the ionizing electron–Sr(OH)₂ collision producing Sr(OH) + OH⁺ + 2e in the gas phase was studied in PBE0-D3(BJ)//ωB97X-D3(BJ) (remark: not checked against measurements), where its thermochemical threshold at 0 K equals 17.21 eV.

Within ωB97M-V//ωB97X-D3(BJ), the gas-phase ion-pair formation e⁻ + iPrNH2 → (CH3)2CNH2⁺ + H⁻ + e⁻ (parent molecule: isopropylamine) (remark: not checked against measurements) is found to have a thermochemical threshold at 0 K of 8.24 eV.

Within ωB97M-V//ωB97X-D3(BJ), the gas-phase dissociative ionization e⁻ + SiF → Si + F⁺ + 2 e⁻ (remark: not checked against measurements) is found to have a thermochemical threshold at 0 K of 23.56 eV.

the ionizing electron–FeH(CO)₃ collision producing FeH(CO)₂ + CO⁺ + 2e in the gas phase was studied in ωB97M-V//ωB97X-D3(BJ) (remark: not checked against measurements; a ground state's spin is unsure), where its thermochemical threshold at 0 K equals 15.52 eV.

Within ωB97M-V//ωB97X-D3(BJ), the gas-phase electron-impact dissociative ionization e + AlH(AsH₃) → Al(AsH₃)⁺ + H + 2e (remark: not checked against measurements; the neutral has a lower form) is found to have a thermochemical threshold at 0 K of 8.28 eV.

Cl atom elimination from SiCl₃Br upon gas-phase electron capture to leave the SiCl₂Br⁻ anion was studied in r²SCAN-D4//ωB97X-D3(BJ) (remark: not checked against measurements), where its thermochemical threshold at 0 K equals 1.70 eV.

the gas-phase DEA channel P(NCO)₃ + e⁻ → P(NCO)₂ + NCO⁻ was studied in r²SCAN-D4//ωB97X-D3(BJ) (remark: not checked against measurements), where its thermochemical threshold at 0 K equals 0.10 eV.

the gas-phase dissociative ionization e⁻ + CF3CH=CF2 → CF3CHCF⁺ (rearranged) + F + 2 e⁻ (parent molecule: 1,1,3,3,3-pentafluoropropene) was studied in r²SCAN-D4//ωB97X-D3(BJ), where its thermochemical threshold at 0 K equals 12.24 eV.

the gas-phase dissociative electron attachment e⁻ + Y(OMe)2 → Y(OMe) + OCH3⁻ was studied in B2GP-PLYP-D3(BJ)//ωB97X-D3(BJ) (remark: not checked against measurements), where its thermochemical threshold at 0 K equals 2.94 eV.

the gas-phase dissociative ionization e⁻ + RuF2(CO)4 → RuF(CO)4 + F⁺ + 2 e⁻ was studied in PBE0-D3(BJ)//ωB97X-D3(BJ) (remark: not checked against measurements), where its thermochemical threshold at 0 K equals 21.18 eV.

Within ωB97M-V//ωB97X-D3(BJ), the ionizing electron–RuF₂(CO) collision producing RuF₂ + CO⁺ + 2e in the gas phase (remark: not checked against measurements) is found to have a thermochemical threshold at 0 K of 15.14 eV.

the electron-induced dipolar dissociation of gaseous HfO₂ into O⁻ and HfO⁺ was studied in B2GP-PLYP-D3(BJ)//ωB97X-D3(BJ) (remark: not checked against measurements), where its thermochemical threshold at 0 K equals 11.84 eV.

Within r²SCAN-D4//ωB97X-D3(BJ), Cl atom elimination from ReCl₃ upon gas-phase electron capture to leave the ReCl₂⁻ anion (remark: not checked against measurements) is found to have a thermochemical threshold at 0 K of 1.56 eV.

Within CCSD(T)//ωB97X-D3(BJ), the gas-phase electron-impact dissociative ionization ZnClI + e⁻ → I⁺ + ZnCl + 2e⁻ (remark: not checked against measurements) is found to have a thermochemical threshold at 0 K of 13.55 eV.

the gas-phase dissociative ionization e⁻ + c-C4HF7 → c-C4F7 + H⁺ + 2 e⁻ (parent molecule: heptafluorocyclobutane) was studied in B2GP-PLYP-D3(BJ)//ωB97X-D3(BJ) (remark: this method's mean absolute error is over its lab check's limit), where its thermochemical threshold at 0 K equals 17.73 eV.

the gas-phase electron-impact dissociative ionization e + InH₂(NH₃) → InH(NH₃)⁺ + H + 2e was studied in B2GP-PLYP-D3(BJ)//ωB97X-D3(BJ) (remark: not checked against measurements), where its thermochemical threshold at 0 K equals 8.42 eV.